Computed values

tetragonal Ti5Rh4Zn intermetallic (space group No. 123) by r2SCAN -> Ti 3d projected DOS at the Fermi level (states/eV per Ti atom) 1.32, Rh 4d projected DOS at the Fermi level (states/eV per Rh atom) 0.74, Zn 3d projected DOS at the Fermi level (states/eV per Zn atom) 0.019
AgSiP (space group R3m) by r2SCAN -> Pugh ratio (K/G) 2.27, longitudinal elastic wave velocity (vl) 5.12 km/s, vt 2.70 km/s, average sound speed v_avg 3.02 km/s, ΘD 328 K, minimum phonon thermal conductivity 0.78 W/m-K
pyrite-type osmium(IV) sulfide (space group No. 205) by GW (G0W0 from HSE06) -> calculated smallest direct band-gap energy Eg,dir 1.11 eV, quasiparticle renormalization factor Z at the VBM 0.78, Z factor at the conduction band edge 0.81, calculated band-gap energy (incl. SOC) 0.65 eV, calculated SOC-corrected minimum direct gap 0.89 eV; vs measured: optical gap = 2.0 eV (298 K)
triclinic iron vanadium molybdenum oxide (FeVMoO7) (space group No. 2) by r2SCAN+U -> number of electrons in occupied 2p states per O atom 4.8, normalized first moment of the occupied O 2p projected density of states about the VBM -2.21 eV
cubic Sc12Fe6Sn intermetallic (space group No. 204) by r2SCAN -> elastic tensor component C11 112 GPa, elastic tensor component C12 49.8 GPa, elastic tensor component C44 38.4 GPa
YSc2Pd4Ga (space group R-3m) by r2SCAN -> number of electrons in occupied 4d states per Y atom 2.0, EF-referenced center of mass of the occupied Y 4d partial DOS -2.29 eV, number of electrons in occupied 3d states per Sc atom 1.7, EF-referenced center of mass of the occupied Sc 3d partial DOS -2.43 eV, number of electrons in occupied 4d states per Pd atom 9.3, EF-referenced center of mass of the occupied Pd 4d partial DOS -3.54 eV
rhombohedral NbTi4La3Ba3O18 (space group No. 160) by r2SCAN -> me* 2.50 m₀
Np6PuN12 (space group R-3) by r2SCAN -> Drude plasma frequency 0.78 eV, rms band velocity at the Fermi level 1.22 ×10⁵ m/s, product of electrical resistivity ρ and carrier mean free path λ 106 ×10⁻¹⁶ Ω m², min. plasma freq. 0.73 eV, Drude plasma energy (maximum over directions) 0.87 eV, resistivity × MFP along the best axis 93.7 ×10⁻¹⁶ Ω m²